First-principles data

DFT-HSE06 gives hexagonal NaBeP in P6_3/mmc a computed direct gap Eg,dir of 2.477 eV.
r2SCAN+D3(BJ)-ATM predicts that Sc2AgCu in Cmcm has a formation enthalpy of -0.27 eV per atom.
DFT-HSE06 predicts that hexagonal LaScIn4 in P6/mmm has a computed band gap Eg of 0.00 eV.
vdW-DF3-opt2 gives Hf4RhIn in P4/mmm an average DOS within approximately ±0.2 eV of the Fermi level of 0.690 states/eV per atom.
DFT-PBEsol predicts that orthorhombic Au2CuAl in Cmmm (at the lattice parameters of Pd2CuAl) has an average DOS within approximately ±0.2 eV of the Fermi level of 0.255 states/eV per atom, an average Fermi velocity of 10.70 10⁵ m/s, a direction-averaged Drude plasma frequency of 8.154 eV and a mean ρ0 × λ over crystal directions of 8.616 10⁻¹⁶ Ω m².
DFT-PBEsol gives tetragonal AgGaI4 in I-4 (at 3 GPa) a minimum optical phonon frequency ω_min at the Γ point (imaginary modes negative) of 39.26 1/cm, an ε∞ (isotropic average) of 5.933, a static refractive index n(0) averaged over directions of 2.436 and an optical birefringence (extraordinary minus ordinary) of 0.023.
DFT-PBEsol gives tetragonal K2NaAsBr2Cl4 in I4/mmm a me* of 0.49 m_e.
DFT-r2SCAN predicts that Nb3W3Mo3MnFe2 in Imm2 (remark: doubtful) has a formation enthalpy of 0.08 eV per atom.
DFT-r2SCAN gives tetragonal SrCaSn2N4 in P4mm a computed band gap Eg of 1.03 eV.
MN15 gives tetragonal CuZn2AlS4 in I-42m a computed band gap Eg of 4.79 eV.
rSCAN gives cubic NiAl7 in Fm-3m (at the lattice parameters of TiAl7) (remark: doubtful: the k-mesh, or the interpolation on it, may be too coarse) an average DOS within approximately ±0.2 eV of the Fermi level of 0.466 states/eV per atom.
HSEsol gives tetragonal Zn4GeSe5 in I4 a computed direct gap Eg,dir of 1.726 eV and a harmonic average of the effective mass of holes over crystal directions of 0.488 m_e.
DFT-r2SCAN predicts that tetragonal Eu3Zn2Ga in P4/mmm has a net spin moment of 3.54 μ_B/atom.
DFT-PBEsol predicts that cubic CaAg2Sn in Fm-3m (remark: without LO-TO splitting) has a maximum zone-center phonon frequency (no LO-TO splitting) of 200 1/cm.
DFT-r2SCAN predicts that cubic Zr3MnO in Pm-3m (remark: without LO-TO splitting) has a maximum zone-center phonon frequency (no LO-TO splitting) of 513 1/cm.
DFT-r2SCAN gives tetragonal YAu2Ge2 in I4/mmm an average DOS within approximately ±0.2 eV of the Fermi level of 0.242 states/eV per atom.
DFT-HSE06 predicts that cubic Rh2CuV in Fm-3m (at the lattice parameters of Rh2CuPb) has a computed band gap Eg of 0.00 eV.
DFT-r2SCAN gives Cu3PSSe3 in Cm a computed band gap Eg of 0.43 eV.
rev-vdW-DF2 gives hexagonal InAg in P6_3/mmc a minimum optical phonon frequency ω_min at the Γ point (imaginary modes negative) of 88.39 1/cm.
DFT-PBEsol gives SnHgZn3S3Te2 in Cm a formation enthalpy of -0.39 eV per atom.
HSEsol predicts that rhombohedral Cd6HgSe3Te4 in R3m has a computed band gap Eg of 0.70 eV.
DFT-r2SCAN gives trigonal BaIrRhO6 in P312 (+1% uniaxial deformation along [0001], cell otherwise fixed) (remark: without LO-TO splitting) a maximum zone-center phonon frequency (no LO-TO splitting) of 692 1/cm.
DFT-r2SCAN gives orthorhombic ZrCu2Ge2 in Fmmm an average DOS within approximately ±0.4 eV of the Fermi level of 0.307 states/eV per atom and a highest zone-center phonon frequency of the computed cell of 307.7 1/cm.
rVV10 gives monoclinic NbVO5 in P2_1/m a Hill shear modulus of 40.20 GPa, an E_Hill of 98.03 GPa, a highest zone-center phonon frequency of the computed cell of 958.2 1/cm, a V2O5–Nb2O5 mixing energy (P21/m endmembers as reference) of 32.91 meV per atom and a ν_VRH of 0.219.